orthorhombic Rb2CrCl4 [Cmce, orthorhombic] / r²SCAN+U+rVV10 / energy above hull 0.0 meV/atom / density 3.02 g/cm³; vs lab value: Rb2CrCl4 (phase not stated): density 2.91 g/cm³
monoclinic InS [C2/m, monoclinic] / r²SCAN+rVV10 / field gradient Vzz (In) -17.3 ×10²¹ V/m² / field gradient's asymmetry (In) 0.29 / quadrupole coupling size (In) 323 MHz / highest NQR line (In) 53.4 MHz / field gradient Vzz (S) -3.13 ×10²¹ V/m² / field gradient's asymmetry (S) 0.38
Zr6Os7Ga16 [Fm-3m] / r²SCAN / plasma frequency 2.60 eV / rms Fermi velocity 3.25 ×10⁵ m/s / resistivity times mean free path 28.6 ×10⁻¹⁶ Ω m²
AgAl2Se4 [I-4] / r²SCAN+rVV10 / theoretical band gap 0.00 eV
tetragonal CaMgAu2Ga [I-4m2, tetragonal] / r²SCAN / states at the Fermi level 0.47 per eV per atom
monoclinic RhICl2 [C2/m, monoclinic] / r²SCAN + SOC / valence spin splitting 0.00 meV / valence spin splitting coefficient α 0.00 eV Å / conduction spin splitting 0.00 meV / conduction spin splitting coefficient α 0.00 eV Å
triclinic C7H7Ag2BrO8S [P-1, triclinic] / r²SCAN+rVV10 / electrons per atom (filled shells, O 2p) 4.8 / band centre from the valence band top (filled shells, O 2p) -4.37 eV / electrons per atom (filled shells, S 3p) 1.5 / band centre from the valence band top (filled shells, S 3p) -7.37 eV / electrons per atom (filled shells, Br 4p) 5.0 / band centre from the valence band top (filled shells, Br 4p) -2.44 eV
trigonal HgBiAs [P3m1, trigonal] / r²SCAN+rVV10 / interband ε2 (0.5 eV) 39 / interband ε2 (0.75 eV) 25 / interband ε2 (1 eV) 24 / interband ε2 (1.25 eV) 32 / interband ε2 (1.5 eV) 40 / interband ε2 (2 eV) 50